DFT results

r2SCAN meta-GGA run on Al4FeTc3 (space group Pmma, no. 51) finished: E_f = -0.32 eV atom⁻¹
r2SCAN meta-GGA run on N5Ti4 (space group I4/m, no. 87) finished: elongation of the Wulff shape = 1.02, equilibrium morphology flatness = 1, fractional area of the dominant set of symmetry-equivalent faces on the Wulff polyhedron = 52 %, surface energy weighted by Wulff facet area fractions = 1.333 J m-2, E_form (5 nm NP) = -1.606 eV atom⁻¹, sphericity of the Wulff shape = 0.85
r2SCAN meta-GGA run on La2O4SeSi(100) surface (space group Pbcm, no. 57) finished: VBM depth below vacuum = 5.72 eV
r2SCAN+rVV10 run on Ba2S3(100) surface (space group I4_1md, no. 109) finished: electron affinity (semilocal DFT) = 2.30 eV, IE (semilocal DFT) = 4.10 eV
r2SCAN meta-GGA run on NaNi4Zn8 (space group I4/mmm, no. 139) finished: D_calc = 7.31 g cm⁻³, ΔE vs. competing phases = 13 meV/atom, cohesive energy E_c = 2.59 eV atom⁻¹, N(E_F) = 0.37 per eV per atom
r2SCAN+rVV10 run on AuCl48Cs8K8Pb15 (space group P1, no. 1) finished: D_calc = 4.06 g cm⁻³, ΔE vs. competing phases = 43 meV/atom, cohesive energy E_c = 3.34 eV atom⁻¹
r2SCAN+U+rVV10 run on GeMnO4Zn (space group P4_322, no. 95) finished: bulk modulus = 178 GPa
r2SCAN+rVV10 run on Hf4Al3 (space group P6/mmm) finished: D_calc = 9.97 g cm⁻³, ΔE vs. competing phases = -46 meV/atom, cohesive energy E_c = 5.87 eV atom⁻¹, N(E_F) = 0.33 per eV per atom [expt.: density = 9.844 g/cm³ (X-ray)]